Calculated properties

[DFT (r2SCAN)] Bi16O25 [I-42m] (remark: has imaginary modes; without LO-TO splitting): ω_max(Γ) = 655 cm-1